DFT results

r2SCAN meta-GGA gives orthorhombic intermetallic Ca4Au10In3 in Cmce an imaginary part of the interband dielectric function at 0.5 eV of 117, an imaginary part of the interband dielectric function at 0.75 eV of 86, an imaginary part of the interband dielectric function at 1 eV of 66, an imaginary part of the interband dielectric function at 1.25 eV of 46, an imaginary part of the interband dielectric function at 1.5 eV of 30 and an imaginary part of the interband dielectric function at 2 eV of 16.